First-principles data

HSEsol predicts that monoclinic Pb8Se7Te (space group C2/m, #12) ((100) in-plane biaxial strain of +2%) has a calculated band gap of 0.57 eV.